Calculated properties

We ran PBEsol on NiAs-type TiSe [P63/mmc] (+2% biaxial strain in the (11-20) plane, other dimensions held) and found that its computed band gap is 0.0 eV. When AlGa2B2N5 [R3m, no. 160] is calculated with HSE06, the computed band gap is 4.1 eV. When Cu2Ni4FeMnN2 [I4/mmm, no. 139] is calculated with HSE06 (remark: not the ground state), the computed band gap is 0.0 eV. When SiC [Imm2] (+3% biaxial strain in the (001) plane, other dimensions held) is calculated with PBEsol (remark: doubtful: the gap is so narrow that the bands may be crossed or inverted), the computed band gap is 0.1 eV. As measured, unstrained SiC (α, P63mc) has a band gap of 3.02 eV (indirect).